First-principles data

Ir2C (space group #58), fixed Co2C cell by DFT-LDA => computed bandgap 0.00 eV
NbSi (space group #65) by optB88-vdW => computed bandgap 0.00 eV
Al2TeO6 (space group #162), biaxially strained by +1.5% in the (11-20) plane by r²SCAN => computed bandgap 2.27 eV
Al3PAsSb (space group #156) by HSEsol => computed bandgap 0.95 eV